Simulation summary

At the HSE06-D3(BJ)//r2SCAN+rVV10 level, the etch step (*O)SiF3 + ClF3(g) → *OClF2 + SiF4(g) (ClF3 breaking the last Si-O back bond; once the site has reacted with 1 HF) on a-SiO2 surface at a coverage of 4.1 F nm⁻² (at the Si that starts bonded to F at 1.56, F at 1.57, F at 1.57 and O at 1.61 Å, whose 1.61 Å bond breaks, 1.45 nm² cell) (remark: not checked against measurements; a better way to the gas may need less; one patch of a glass that a learned potential made; one site of one small amorphous model; other bonds change too; the surface is metastable, as it has a lower form) shows a desorption energy of the gas-phase product of 0.35 eV.